DFT results

baddeleyite-type hafnium oxide, tantalum dopant on a hafnium site (Ta(Hf)), charge +1
functional: r2SCAN
mean Bader charge on 2 Hf atoms at 3.5 Å from the defect centre: 2.65 e
Bader charge on a single Hf atom at 3.6 Å from the defect centre: 2.65 e
Bader charge on a single O atom at 3.6 Å from the defect centre: -1.29 e
Bader charge on a single Hf atom at 3.9 Å from the defect centre: 2.66 e